DFT results

compound, system, theory, remark, result
bare C54 TiSi2(001) surface, "H2 adsorbed on a full inhibitor layer of pyridine (bound by pyridine → C5H4N* + H*; 3.8 per nm²), 1.57 nm² cell, gas at 10 Pa", transition-state theory on r2SCAN+rVV10, "this method missed its lab check on layers' densities and losses; may be too slow, as its settled product isn't used; the slab has a lower form", "log10 of the fractional coverage of physisorbed or chemisorbed intact molecules in equilibrium with the gas at 250 °C, not counting reactions -9.8"
clean Cu(111), "(1-ethyl-1,4-cyclohexadiene)(ethylbenzene)ruthenium adsorbed on a full inhibitor layer of 3-hexyne (bound by hexyne → C6H9* + ½ H2; 2.7 per nm²), less one molecule per cell,, 1.48 nm² cell, gas at 10 Pa", transition-state theory on r2SCAN+rVV10, not checked against measurements; with estimated vibrations, "log10 of the fractional coverage of physisorbed or chemisorbed intact molecules in equilibrium with the gas at 250 °C, not counting reactions -5.5"
"TiN (100), bare", "MoCl5 adsorbed on a full inhibitor layer of methanesulfonic acid (bound by MeSO3H → CH3SO3* + ½ H2; 5.6 per nm²), 1.78 nm² cell, gas at 10 Pa", transition-state theory on rev-vdW-DF2//r2SCAN+rVV10, "not checked against measurements; the adsorbed precursor is ionized, so this holds only at about one per cell; with estimated vibrations", "log10 of the fractional coverage of physisorbed or chemisorbed intact molecules in equilibrium with the gas at 400 °C, not counting reactions -7.8"
α-cristobalite SiO2(101) with 4.9 OCH3 per nm², "HfCl4 adsorbed, 1.63 nm² cell, gas at 10 Pa", transition-state theory on rev-vdW-DF2//r2SCAN+rVV10, not checked against measurements, "log10 of the fractional coverage of physisorbed or chemisorbed intact molecules in equilibrium with the gas at 250 °C, not counting reactions -6.9"
bare Ru(0001), "tris(acetylacetonato)ruthenium adsorbed on a full inhibitor layer of bis(dimethylamino)dimethylsilane (bound by SiMe2(NMe2)2 → SiC6H17N2* + ½ H2; 1.9 per nm²), 1.57 nm² cell, gas at 10 Pa", transition-state theory on optB88-vdW//r2SCAN+rVV10, not checked against measurements; with estimated vibrations, "log10 of the fractional coverage of physisorbed or chemisorbed intact molecules in equilibrium with the gas at 250 °C, not counting reactions -2.9"
amorphous Al2O3 with 7.2 F per nm², "tricarbonyl(trimethylenemethane)ruthenium adsorbed on a full inhibitor layer of aniline (bound by aniline → aniline*; 0.9 per nm²), 1.11 nm² cell, gas at 10 Pa", transition-state theory on ωB97M-V//r2SCAN+rVV10, not checked against measurements; one patch of a glass that a learned potential made; the slab has a lower form; with estimated vibrations, "log10 of the fractional coverage of physisorbed or chemisorbed intact molecules in equilibrium with the gas at 250 °C, not counting reactions -7.3"
0.50 ML O/Mo(110) in the (2×1) phase (3-fold hollow sites), "tricarbonyl(trimethylenemethane)ruthenium adsorbed on a full inhibitor layer of aniline (bound by aniline → C6H6N* + ½ H2; 3.9 per nm²), less one molecule per cell,, 1.82 nm² cell, gas at 10 Pa", transition-state theory on r2SCAN+rVV10, not checked against measurements; with estimated vibrations, "log10 of the fractional coverage of physisorbed or chemisorbed intact molecules in equilibrium with the gas at 250 °C, not counting reactions -8.6"
amorphous HfO2 with 6.7 F per nm², "bis(cyclopentadienyl)ruthenium adsorbed, 1.19 nm² cell, gas at 10 Pa", transition-state theory on rev-vdW-DF2//r2SCAN+rVV10, not checked against measurements; one patch of a glass that a learned potential made; the slab has a lower form, "log10 of the fractional coverage of physisorbed or chemisorbed intact molecules in equilibrium with the gas at 250 °C, not counting reactions -5.5"